DFT results

r2SCAN run on zinc-blende GaP in F-43m, N on P's site next to interstitial H, charge -1, C2v symmetry, local vibrational mode: the 6th highest of 6 (remark: the cell may be too small) finished: isotopic shift in harmonic frequency on replacing the defect's ¹⁴N with ¹⁵N = -10.2 1/cm